First-principles data

Q: What does r²SCAN give for TiPbO2S [P4/mmm] (same cell size and shape as CaTiO2S)?
A: The mean NN distance is 2.202 Å and the ⟨d⟩ from the Pb site to its 4 NNs is 2.738 Å.

Task: estimate the PBE result for SrH2 [Fm-3m].
Answer: ε(0) 9.6

Task: estimate the PBE result for L12 GaNi3.
Answer: volume per atom 11.5 A^3/atom

Task: estimate the r²SCAN+D3(BJ) result for AlB3N4 [Imm2] (at 4.5 GPa) (remark: doubtful).
Answer: CBM effective mass 0.82 m_e

Task: estimate the HSE06@PBE result for SnGeSi4O12 [C2] (at 2 GPa).
Answer: computed band-gap energy 5.65 eV

Task: estimate the r²SCAN result for Sn2TaS3Se3 [P3m1] (external pressure of 0.5 GPa).
Answer: computed band-gap energy 0.00 eV

Q: What does PBE give for Y2Sc3AlN6 [C2/m] (at 15 GPa)?
A: The unit-cell edge length a is 5.531 Å, the length of lattice vector b is 9.490 Å, the lattice parameter c is 5.510 Å, the ρ_calc is 5.185 g cm⁻³, the mean NN distance is 2.171 Å and the shortest N–X distance (X in the first shell) is 2.108 Å.

Q: What does PBE give for WTaN2 [Pmm2] ((010) in-plane biaxial strain of +1%) (remark: without LO-TO splitting)?
A: The ω_max(Γ) is 571 cm^-1.